First-principles data

| compound | space group | case | theory | remark | result |
|---|---|---|---|---|---|
| HF-induced Si-Br cleavage in Si(SiH3)3-Br (halogen-etched Si cluster model, aqueous) | - | associative pathway, 4 additional explicit waters, etchant concentration 1 mol/L | B3LYP-D4/C-PCM | this method missed its lab check; rough, as its top isn't a saddle | free energy rise between the two structures that determine the ωB97M-V barrier (25 °C) 37.7 kJ mol⁻¹ |
| clean Ru(0001) | - | band of the rock of CH3 bonded to N (mixed with the antisymmetric N-C stretch of CH3 bonded to N; the 3rd highest in wavenumber of 3 such; 2 modes per cell) at the reacting site before the step SiMe3* → SiMe2* + Me* (earlier: SiMe3(NMe2) dissociates at its bond to NMe2), A_cell = 1.0 nm² | r2SCAN+rVV10 | - | contribution of the assigned motion to the band 70 % |
| diamond-cubic Ge | Fd-3m | C on Ge's site next to S on Ge's site, net spin 1 μB at charge +1 and 0 μB at charge 0 | DD-r2SCAN | such values missed their lab check | free-to-bound emission linewidth at 0 K (electron capture in charge state +1) 0.11 eV; free-to-bound emission linewidth at 0 K (hole capture in charge state 0) 0.10 eV |
| pristine rutile SnO2(110) after substitution of 2 F for each of 2.3 O/nm² | - | A = 1.29 nm² per surface cell | rev-vdW-DF2//r2SCAN+rVV10 | sensitive to the slab's thickness | change in vacuum level on surface modification, aligned to the potential in the slab interior 0.85 eV |
| a-GaZnO (Ga:Zn = 1:1) | - | O atom (bonded to 1 Ga and 3 Zn; 3.90 Å from the defect) at interstitial H (charge -1; as a hydroxyl; nearest metals Ga at 2.5 Å, Zn at 2.6 Å, Zn at 2.7 Å, Ga at 2.7 Å and Ga at 3.6 Å) | r2SCAN | not checked against measurements; a learned potential made the glass; metals trap two of the electrons; includes a lasting rearrangement of the glass; without the cell's charged background, about 0.2 eV higher per unit of positive charge; with the core hole its sign may differ | O 1s BE shift (initial state only) vs. mean O BE of the defect-free film 0.01 eV; initial-state O 1s core-level shift (CLS) from the same atom's binding energy in the pristine structure 0.60 eV |
| ZnSe (F-43m) at a substitutional Sb doping level of 6.9×10²⁰ cm⁻³ (Se-site dopant fraction x = 3.12%) | - | neutral dopant in a -43m configuration, repeated periodically, cell clamped at the dopant-free r2SCAN lattice, SO coupling ignored | LAK on r2SCAN geometries | not checked against measurements; another form is close in energy, and other methods may prefer it; its carriers are neither clearly free nor bound; the valence band edge is ill-defined | computed average energy of the spin-majority Sb p gap state, referenced to the valence-band maximum 0.15 eV; computed lowest energy of the majority-spin Sb p-like state in the forbidden gap, measured from the valence-band maximum -0.05 eV; computed maximum energy of the majority-spin Sb p-derived gap states above the VBM 0.31 eV; occupied fraction of the majority-spin Sb p-derived defect level in the energy gap 100 %; percentage of the majority-spin Sb p in-gap level residing on the Sb atom 35 % |
| perovskite BaTiO3 with 2 Er for Ti and 1 O vacancy in 8 formula units | - | lowest arrangement found, stress-free, space group P1, pseudocubic axes a ≤ b ≤ c, single domain at 0 K and fixed strain | LDA | the same calculation in r2SCAN+rVV10 missed its lab check | avg. static dielectric constant κ 29.7; static dielectric tensor component εaa 29.9; b-axis static dielectric constant 29.7; εc(0) 29.6 |
| (101) surface of α-cristobalite SiO2 with 4.9 Q³ silanols/nm² | - | gain peak (mostly the twist of CH2 bonded to two C) in the infrared difference spectrum (after less before, reacting groups only, field normal to the surface, 20 cm-1 line width) of the step Ru(chd)(CO)3 → Ru(chd)(CO)2* + CO (chd = 1,3-cyclohexadiene), A_cell = 1.6 nm² | r2SCAN+rVV10 | not checked against measurements; the product may have lower forms | ΔIIR gained per cell (equal-height single line) 4.6 km/mol |
| a-GaZnO (Ga:Zn = 1:2) | - | O atom (bonded to 2 Ga and 2 Zn; 3.79 Å from the defect) at an O vacancy (charge 0; the missing O was bonded to 4 Zn; nearest metals Zn at 1.7 Å, Zn at 1.8 Å, Zn at 2.0 Å, Zn at 3.1 Å and Zn at 3.3 Å) | r2SCAN | not checked against measurements; a learned potential made the glass; with the core hole its sign may differ | O 1s BE shift (initial state only) vs. mean O BE of the defect-free film -0.08 eV; initial-state O 1s core-level shift (CLS) from the same atom's binding energy in the pristine structure -0.44 eV |
| sphalerite zinc telluride | - | - | PBEsol | - | onsite force constant Φii of the tellurium atom along any direction 7.6 eV/Å² |
| cubic indium sesquioxide | - | Ir_In center, charge +3, spin 3/2, on the In site with 6 O at a mean 2.18 Å, about S6 symmetry, nucleus: In with 6 O at 2.12 to 2.29 Å, 6.11 Å from the atom with the most spin, mean of 6 alike | DD-PBE0 on HSE06 geometries | - | e²Qq/h of ¹¹⁵In 183 MHz; spin density integrated over the atom's Voronoi cell 0.000 electrons |
| hydroxylated α-Al2O3(0001) with a bridging OH density of 15.3 nm⁻² | - | band of the O-H stretch of hydrogen-bonded OH bonded to two Al and Hf (2 modes per cell) at the reacting site after the step O-H* + HfBr4 → O-HfBr3* + HBr, A_cell = 1.4 nm² | r2SCAN+rVV10 | such values missed their lab check in r2SCAN+rVV10; the product may have lower forms; rough for a hydrogen-bonded group | ν_anh (Morse estimate) 3141 cm⁻¹ |
| Zn_6 on clean MgO(100) | - | without surface reaction | HSE06+D3(BJ)//r2SCAN+rVV10 | the same calculation in r2SCAN+rVV10 missed its lab check; a larger cell may hold a lower, longer shape; the flat form isn't level | heaped or upright form energy, taken relative to the flat-lying form 0.09 eV |
| the reaction Al(C2H5)F* → Al(C2H5)* + F* on Al-terminated D023-ZrAl3(110) | - | - | r2SCAN+rVV10//rev-vdW-DF2 | this method puts whole depositions too far uphill | ΔE_rxn (species adsorbed separately) 0.09 eV |
| m-hafnium dioxide | - | (H_i–Zr_Hf) defect complex, charge 0, spin 1/2, about C1 symmetry, nucleus: Hf with 7 O at 2.06 to 2.25 Å, 3.23 Å from the atom with the most spin | HSE06 | hardly checked against measurements for such a metal; this charge is never the stable one; the isotropic part lacks core polarization | ¹⁷⁷Hf A-tensor eigenvalue of smallest magnitude -5.43 MHz; intermediate-magnitude principal value of the ¹⁷⁷Hf hyperfine tensor -13.7 MHz; ¹⁷⁷Hf principal hyperfine coupling constant (largest in magnitude) -15.9 MHz |
| monoclinic zirconium oxide | P21/c | (O_i–Nb_Zr) defect complex, charge state -1 | r2SCAN | - | 2-atom average of the O net atomic charge (Bader) at 4.1 Å from the defect center -1.35 e; Bader charge of one O atom 4.9 Å from the defect center -1.36 e; Bader charge of one O atom 5.0 Å from the defect center -1.36 e |
| diamond cubic Si | Fd-3m | Au on Si's site next to interstitial Na, charge +1, spin 1/2, about Cs symmetry, nucleus: Si with 3 Si at 2.33 to 2.36 Å and 1 Au at 2.42 Å, with the most spin, mean of 2 alike | HSE06 | the ground state is unsure; the isotropic part lacks core polarization | isotropic hyperfine interaction with the ²⁹Si nucleus -57.7 MHz; ²⁹Si anisotropic HFCC A_aniso (A∥ = A_iso + 2A_aniso) -23.6 MHz |
| gaseous PdCl2(cod) | - | name: dichloro(1,5-cyclooctadiene)palladium | ωB97X-D3(BJ) | - | Hirshfeld charge on Pd 0.70 e; Hirshfeld charge on each Cl atom -0.41 e; Hirshfeld charge on the 1,5-COD ligand 0.10 e |
| Zr substituting for Al at the Σ5 (210)[001] symmetric tilt grain boundary in CsCl-type NiAl | - | one zirconium atom for every 0.37 nm² of grain boundary, elongated normal to it at 0 K with transverse dimensions constrained, 88-site bicrystal of least width 5.7 Å, boundaries separated by 14 Å, strain based on the clean bicrystal's length, positive values tensile | RPBE | not fully relaxed | normal stress σn (ε = 15%) 10.3 GPa |
| hafnium zirconate | Pc | (Sr_Hf–F_O) defect complex, polar orthorhombic phase, Hf and Zr in alternate (001) planes, charge 0, spin 1/2, on the O site with 2 Hf and 1 Zr at a mean 2.11 Å, about C1 symmetry, nucleus: O with 2 Hf at 2.05 to 2.13 Å and 1 Zr at 2.17 Å, 2.71 Å from the atom with the most spin | DD-PBE0 on HSE06 geometries | this charge is never the stable one; the defect's images may have set the spin's place | ¹⁷O isotropic hyperfine coupling constant -4.79 MHz; anisotropic ¹⁷O hyperfine coupling constant b (A∥ = a + 2b) -5.52 MHz; ¹⁷O quadrupole coupling constant 1.08 MHz; spin density integrated over the atom's Voronoi cell 0.031 electrons |
| gas-phase reaction SiH2Cl2 + PH3 → PH2SiH2Cl + HCl | - | - | ωB97X-D3(BJ) | - | singlet TS entropy relative to isolated reactants (T = 298 K, p = 1 bar) -135.6 J/(mol K); ZPE correction to the singlet barrier height measured from the isolated reactants -0.2 kJ mol⁻¹ |
| TiAl | P4/mmm | L10 structure, in tension along [101], other stresses relaxed | r2SCAN | this method missed its lab check; run without spin, though a magnetic state lies lower at the highest stress | ideal tensile strength σ_ideal at the first Cauchy stress maximum 14.3 GPa; ideal strength normalized by Young's modulus 0.066 |
| short-circuited Ir(001)/PbTiO3(001)/Ir(001) capacitor with a tetragonal P4mm film | - | 16-cation-plane film, TiO2-terminated at the bottom and PbO-terminated at the top, Ir (fcc) strained to the film in-plane lattice, sharp interfaces, single domain, polarization up, toward the top electrode | r2SCAN+rVV10 | not checked against measurements | film-center-to-bulk ratio of out-of-plane polarization 105 % |
| C-type yttrium(III) oxide | - | (F_O–F_O) defect complex, charge -1, spin 1/2, about C1 symmetry, nucleus: F with 4 Y at 2.33 to 2.42 Å, 1 F at 2.49 Å and 4 O at 2.58 to 2.65 Å, part of the defect, 4.5 Å from the atom with the most spin | PBEsol on HSE06 geometries | - | spin density integrated over the atom's Voronoi cell 0.000 electrons |